{"compound": "a-Ga-Zn-O (cation ratio Ga:Zn = 1:1)", "system": "Zn atom (neighbours O at 1.87, 1.94 and 1.96 Å; nearest metal Zn at 2.85 Å; 2.32 Å from the defect) at interstitial H (charge +1; as a hydroxyl; nearest metals Zn at 2.3 Å, Zn at 2.3 Å, Ga at 2.4 Å, Zn at 2.5 Å and Ga at 3.0 Å)", "method": "HSE06 ΔSCF on r²SCAN geometries", "remark": "not checked against measurements; a learned potential made the glass; without the cell's charged background, about 0.2 eV higher per unit of positive charge", "Zn 2p core-level binding energy shift relative to the Zn average in the defect-free film [eV]": 0.94}
{"compound": "a-In-Zn-O (cation ratio In:Zn = 1:1)", "system": "Zn atom (with a share of the trapped electrons; neighbours O at 1.95, 1.98 and 2.05 Å; nearest metal In at 2.64 Å; 1.61 Å from the defect) at an O vacancy (charge 0; the missing O was bonded to 3 In and 1 Zn; nearest metals Zn at 1.6 Å, In at 2.0 Å, In at 2.0 Å, In at 2.9 Å and In at 3.1 Å)", "method": "LAK ΔSCF on r²SCAN geometries", "remark": "not checked against measurements; a learned potential made the glass", "Zn 2p core-level binding energy shift relative to the Zn average in the defect-free film [eV]": 0.27}
{"compound": "a-In–Ga–Zn–O with cation ratio In:Ga:Zn = 5:1:3", "system": "Zn atom (neighbours O at 1.87, 1.94, 2.05 and 2.14 Å; nearest metal Zn at 2.78 Å; 2.74 Å from the defect) at an O vacancy (charge +2; the missing O was bonded to 2 In and 2 Zn; nearest metals In at 2.3 Å, In at 2.5 Å, Zn at 2.5 Å, Zn at 2.7 Å and Zn at 2.8 Å)", "method": "LAK ΔSCF on r²SCAN geometries", "remark": "not checked against measurements; a learned potential made the glass; includes a lasting rearrangement of the glass; without the cell's charged background, about 0.2 eV higher per unit of positive charge", "Zn 2p core-level binding energy shift relative to the Zn average in the defect-free film [eV]": 0.46}
{"compound": "a-Ga-Zn-O (cation ratio Ga:Zn = 1:2)", "system": "Zn atom (neighbours O at 1.99, 2.02 and 2.04 Å; H at 1.58 Å; nearest metal Zn at 2.80 Å; 1.58 Å from the defect) at interstitial H (charge -1; as H on metal; nearest metals Zn at 1.6 Å, Zn at 1.8 Å, Ga at 3.2 Å, Ga at 3.4 Å and Zn at 3.5 Å)", "method": "LAK ΔSCF on r²SCAN geometries", "remark": "not checked against measurements; a learned potential made the glass; usually not the lowest form at this charge; includes a lasting rearrangement of the glass; without the cell's charged background, about 0.2 eV higher per unit of positive charge", "Zn 2p core-level binding energy shift relative to the Zn average in the defect-free film [eV]": -0.10}
{"compound": "a-In–Ga–Zn–O with cation ratio In:Ga:Zn = 1:3:2", "system": "metal atom (of those within 4 Å) whose 1s level changes most at interstitial H (charge +1)", "method": "r²SCAN ΔSCF", "remark": "not checked against measurements; a learned potential made the glass; without the cell's charged background, about 0.2 eV higher per unit of positive charge; some sites include a lasting rearrangement of the glass", "average Zn 2p chemical shift at 15 zinc sites from the mean zinc binding energy in the defect-free film [eV]": 0.36, "Zn 2p binding energy minus its mean value in the defect-free film (minimum over 15 Zn sites) [eV]": -0.06, "shift in Zn 2p core-electron binding energy (ΔCEBE) from the Zn average of the film without defects, maximum of 15 zinc sites [eV]": 0.88}
{"compound": "a-In-Zn-O (cation ratio In:Zn = 2:1)", "system": "nearest metal to an H on metal at an O vacancy holding two H (charge 0)", "method": "HSE06 ΔSCF on r²SCAN geometries", "remark": "not checked against measurements; a learned potential made the glass; some sites include a lasting rearrangement of the glass", "average Zn 2p chemical shift at 4 zinc sites from the mean zinc binding energy in the defect-free film [eV]": 0.17, "Zn 2p binding energy minus its mean value in the defect-free film (minimum over 4 Zn sites) [eV]": 0.03, "shift in Zn 2p core-electron binding energy (ΔCEBE) from the Zn average of the film without defects, maximum of 4 zinc sites [eV]": 0.31, "1σ scatter in ΔE_B(Zn 2p) over 4 sites where the atom is Zn [eV]": 0.12}
{"compound": "amorphous In-Ga-Zn oxide (In:Ga:Zn = 1:1:2)", "system": "Zn atom (neighbours O at 1.97, 1.99 and 2.00 Å; H at 1.58 Å; nearest metal Zn at 2.91 Å; 1.58 Å from the defect) at an O vacancy holding one H (charge -1; as H on metal; the missing O was bonded to 1 In, 1 Ga and 2 Zn; nearest metals In at 1.7 Å, Zn at 2.1 Å, Zn at 2.2 Å, Ga at 2.6 Å and Ga at 3.5 Å)", "method": "r²SCAN ΔSCF", "remark": "not checked against measurements; a learned potential made the glass; metals trap two of the electrons, and in HSE06 such forms are almost never as stable as charge +1; without the cell's charged background, about 0.2 eV higher per unit of positive charge", "Zn 2p core-level binding energy shift relative to the Zn average in the defect-free film [eV]": 0.33}
{"compound": "a-In–Ga–Zn–O with cation ratio In:Ga:Zn = 1:1:4", "system": "Zn atom (with a share of the trapped electrons; neighbours O at 2.03, 2.03 and 2.04 Å; nearest metal Zn at 2.67 Å; 1.66 Å from the defect) at an O vacancy with one H 3.4 Å away (charge -1; as H on metal; the missing O was bonded to 1 Ga and 2 Zn; the metals nearest to the vacant site are Zn at 1.6 Å, Zn at 1.7 Å, Zn at 2.1 Å, Zn at 2.2 Å and Zn at 3.3 Å)", "method": "HSE06 ΔSCF on r²SCAN geometries", "remark": "not checked against measurements; a learned potential made the glass; it may ionize in a larger cell; metals trap two of the electrons, and in HSE06 such forms are almost never as stable as charge +1; includes a lasting rearrangement of the glass; without the cell's charged background, about 0.2 eV higher per unit of positive charge", "Zn 2p core-level binding energy shift relative to the Zn average in the defect-free film [eV]": -0.09}
{"compound": "InGaZnO4 (amorphous, quench rate = 270 K/ps)", "system": "Zn atom (neighbours O at 1.91, 1.99 and 2.03 Å; H at 1.70 Å; nearest metal Zn at 2.87 Å; 1.7 Å from the defect) at an O vacancy holding one H (charge -1; as H on metal; the missing O was bonded to 1 In, 1 Ga and 2 Zn; nearest metals Ga at 1.7 Å, Zn at 1.9 Å, In at 2.1 Å, Zn at 2.2 Å and Zn at 3.4 Å)", "method": "LAK ΔSCF on r²SCAN geometries", "remark": "not checked against measurements; a learned potential made the glass; metals trap two of the electrons, and in HSE06 such forms are almost never as stable as charge +1; without the cell's charged background, about 0.2 eV higher per unit of positive charge", "Zn 2p core-level binding energy shift relative to the Zn average in the defect-free film [eV]": 0.25}
{"compound": "amorphous Al2O3 on amorphous InGaZnO4", "system": "Zn atom (bonded to 4 O at 1.83 to 2.08 Å; 4.0 Å from the defect's centre; 2.4 Å into the amorphous InGaZnO4 from the interface) at C on O's site with added H (charge +7; 4.6 Å into the amorphous InGaZnO4 from the interface) in a stack", "method": "PBEsol ΔSCF on HSE06 geometries", "remark": "atoms' shifts narrowly missed their lab check; one small model of the interface; includes a wider rearrangement of the stack; an unsure alignment; atoms move off their sites", "change in the same atom's Zn 2p binding energy on introducing the defect [eV]": 1.05, "initial-state contribution to the Zn 2p core-level shift relative to the same atom without the defect [eV]": 1.10, "final-state contribution to the Zn 2p core-level shift relative to the same atom without the defect [eV]": -0.05}
{"compound": "a-In–Ga–Zn–O with cation ratio In:Ga:Zn = 5:1:6", "system": "Zn atom (neighbours O at 1.92, 1.95, 2.05 and 2.12 Å; nearest metal Zn at 2.80 Å; 2.23 Å from the defect) at interstitial H (charge +1; as a hydroxyl; nearest metals Zn at 2.2 Å, In at 2.5 Å, Zn at 2.5 Å, In at 2.5 Å and In at 2.6 Å)", "method": "HSE06 ΔSCF on r²SCAN geometries", "remark": "not checked against measurements; a learned potential made the glass; without the cell's charged background, about 0.2 eV higher per unit of positive charge", "Zn 2p core-level binding energy shift relative to the Zn average in the defect-free film [eV]": 0.42}
{"compound": "a-In–Ga–Zn–O with cation ratio In:Ga:Zn = 2:1:1", "system": "nearest metal to an H on metal at an O vacancy holding one H (charge -1; with two electrons trapped on metals)", "method": "r²SCAN ΔSCF", "remark": "not checked against measurements; a learned potential made the glass; without the cell's charged background, about 0.2 eV higher per unit of positive charge; most sites may ionize in a larger cell; some sites include a lasting rearrangement of the glass; most sites are probably less stable than at charge +1", "Zn 2p binding energy minus its mean value in the defect-free film (minimum over 13 Zn sites) [eV]": -0.48, "shift in Zn 2p core-electron binding energy (ΔCEBE) from the Zn average of the film without defects, maximum of 13 zinc sites [eV]": 0.42, "Zn 2p core-level binding energy shift relative to the Zn average in the defect-free film, averaged over the 9 sites bonded to 3 O and 1 H [eV]": 0.11, "Zn 2p core-level binding energy shift relative to the Zn average in the defect-free film, averaged over the 4 sites bonded to 4 O and 1 H [eV]": -0.21}
{"compound": "a-In-Zn-O (cation ratio In:Zn = 1:5)", "system": "Zn atom (with a share of the trapped electrons; neighbours O at 2.00, 2.03 and 2.06 Å; nearest metal Zn at 2.53 Å; 1.88 Å from the defect) at an O vacancy holding one H (charge -1; as H on metal; the missing O was bonded to 4 Zn; nearest metals Zn at 1.7 Å, Zn at 1.8 Å, Zn at 1.9 Å, Zn at 2.1 Å and Zn at 3.2 Å)", "method": "r²SCAN ΔSCF", "remark": "not checked against measurements; a learned potential made the glass; it may ionize in a larger cell; metals trap two of the electrons, and in HSE06 such forms are almost never as stable as charge +1; without the cell's charged background, about 0.2 eV higher per unit of positive charge", "Zn 2p core-level binding energy shift relative to the Zn average in the defect-free film [eV]": -0.25}
{"compound": "a-In–Ga–Zn–O with cation ratio In:Ga:Zn = 3:1:1", "system": "metal with a share of the trapped electrons at an O vacancy holding one H (charge -1; with two electrons trapped on metals)", "method": "LAK ΔSCF on r²SCAN geometries", "remark": "not checked against measurements; a learned potential made the glass; without the cell's charged background, about 0.2 eV higher per unit of positive charge; most sites may ionize in a larger cell; some sites include a lasting rearrangement of the glass; most sites are probably less stable than at charge +1", "average Zn 2p chemical shift at 5 zinc sites from the mean zinc binding energy in the defect-free film [eV]": -0.01, "Zn 2p binding energy minus its mean value in the defect-free film (minimum over 5 Zn sites) [eV]": -0.17, "shift in Zn 2p core-electron binding energy (ΔCEBE) from the Zn average of the film without defects, maximum of 5 zinc sites [eV]": 0.23}
{"compound": "amorphous In-Ga-Zn oxide (In:Ga:Zn = 1:3:6)", "system": "nearest metal to an H on metal at an O vacancy holding two H (charge 0)", "method": "r²SCAN ΔSCF", "remark": "not checked against measurements; a learned potential made the glass", "average Zn 2p chemical shift at 7 zinc sites from the mean zinc binding energy in the defect-free film [eV]": 0.46, "Zn 2p binding energy minus its mean value in the defect-free film (minimum over 7 Zn sites) [eV]": 0.16, "shift in Zn 2p core-electron binding energy (ΔCEBE) from the Zn average of the film without defects, maximum of 7 zinc sites [eV]": 0.87, "1σ scatter in ΔE_B(Zn 2p) over 7 sites where the atom is Zn [eV]": 0.28}
{"compound": "sphalerite ZnSe", "system": "substitutional Ge on the Zn site, charge 0, atom: Zn with 4 Se at 2.44 to 2.45 Å, 4.1 Å from the defect", "method": "HSE06 ΔSCF on r²SCAN geometries", "remark": "such values missed their lab check, which had only other elements", "Zn 2p core-level shift relative to the perfect crystal [eV]": -0.02}